First-principles data

HSE gives NiFe3 in Cmmm, #65 a net magnetic moment of 2.29 μB/atom.

GGA-PBEsol gives ReNiSr2O6 in I4/m, #87 a net magnetic moment of 0.10 μB/atom.

DFT-LDA predicts that CrBaS2 in P4/nmm, #129 (udud magnetic order) has a net magnetic moment of 0.00 μB/atom.

SOGGA gives InCoTiHf in P4mm, #99 (under uniaxial strain of +2% in the [110] direction, other dimensions fixed) a net magnetic moment of 0.08 μB/atom.

DFT-LDA predicts that AlB2-type PuB2 (uniaxial strain ε = +1% along [0001]) (remark: not the ground state) has a net magnetic moment of 1.13 μB/atom.

HSE gives Pd8Cr in I4/mmm, #139 (AFM, alternating (001) planes) a net magnetic moment of 0.00 μB/atom.

r2SCAN+SOC predicts that WCo in Pm-3m (remark: not the ground state) has a net magnetic moment of 1.16 μB/atom.

PBEsol+SOC predicts that AgTi in Pm-3m, #221 has a net magnetic moment of 0.48 μB/atom.

GGA-PBEsol predicts that Pt7Fe2 in Fmmm, #69 has a net magnetic moment of 0.91 μB/atom.

HSE03 predicts that ErFeC2 in Amm2 has a net magnetic moment of 1.32 μB/atom.

DFT-LDA predicts that NiZn2O3 in P-3m1, #164 has a net magnetic moment of 0.33 μB/atom.

HISS predicts that PtPdTm2Sb2 in P-4m2, #115 has a net magnetic moment of 0.67 μB/atom.

B1WC predicts that PuBr3-type NdBr3 has a net magnetic moment of 0.75 μB/atom.

GGA-PBEsol predicts that Zn4FeSc2Ge2 in I4/mmm, #139 (AFM, alternating (001) planes) has a net magnetic moment of 0.00 μB/atom.

rev-vdW-DF2 gives V2CrS4Se2 in P3m1 (+0.75% biaxial strain in the (0001) plane) a net magnetic moment of 0.16 μB/atom.

DFT-LDA predicts that VCa2O4 in I4/mmm, #139 has a net magnetic moment of 0.12 μB/atom.